r2SCAN+D3(BJ) predicts that Mo2W2S2Te5Se (space group Cm) has an energy of mixing from WMoSSe3 and WMoSTe3 in the Pm structure of 2.518 meV/atom.